DFT results

2H-AlP, +2% uniaxial deformation along [1-100] / PBEsol / static dielectric constant κ: 11 [measured: unstrained AlP (F-43m): static permittivity 9.8 (300 K)]
rocksalt BaSe in #225, (001) biaxial strain, ε∥ = +1.5%, ε⊥ = 0 / PBEsol / static dielectric constant κ: 15 [measured: unstrained BaSe (Fm-3m): static permittivity 10.7]
α-Li2O, (111) biaxial strain, ε = +1.6% / PBEsol / static dielectric constant κ: 8 [measured: unstrained Li2O (Fm-3m): static permittivity 6 (at 7-15 GHz, before irradiation, microwave cavity perturbation)]
ordered Mg0.5Cd0.5Te in #122 / PBEsol / static dielectric constant κ: 9
ordered Hg0.5Mg0.5S in #156 / PBEsol (remark: doubtful) / static dielectric constant κ: 12
anhydrite (CaSO4), (100) biaxial strain, ε = +0.5% / PBEsol / static dielectric constant κ: 7 [measured: unstrained CaSO4 (anhydrite, Cmcm): static permittivity 6.5 (at MHz frequencies)]
tetragonal PbTiO3 in #99, (001) biaxial strain, ε∥ = -3.6%, ε⊥ = 0 / PBEsol (remark: doubtful) / static dielectric constant κ: 55 [measured: unstrained PbTiO3 (tetragonal perovskite, P4mm): static permittivity 200 (298 K)]
half-Heusler ThPtSn / AM05 (remark: doubtful) / static dielectric constant κ: 27
AlAs / PBE / static dielectric constant κ: 12 [measured: static permittivity 10.1 (zincblende, 300 K)]
InGaAl2N4 in P-42m, +4.5% shear strain between [110] and [001] / PBEsol / static dielectric constant κ: 10
ordered BeTe0.25Se0.75 in #215 / PBEsol / static dielectric constant κ: 8
GaAl5P3As3 in #156, (0001) biaxial strain, ε = -1% / r²SCAN / static dielectric constant κ: 10
ordered Cs0.5K0.5Br in #164, (0001) biaxial strain, ε = -0.75% / PBEsol / static dielectric constant κ: 6
NaCl, cell parameters taken from NaBr / PBE+D3(BJ) / static dielectric constant κ: 10 [measured: unstrained NaCl (rock salt, Fm-3m): static permittivity 6.2 (298 K)]
scheelite-type NaO4I in #88, under 6 GPa / PBE / static dielectric constant κ: 10 [measured: NaO4I (scheelite structure, I41/a) at ambient pressure: static permittivity 6.3 (polycrystal, 298 K)]
layered hexagonal AlN, (10-10) biaxial strain, ε = -0.75% / r²SCAN / static dielectric constant κ: 17 [measured: unstrained AlN (wurtzite, P63mc): static permittivity 8.5 (300 K)]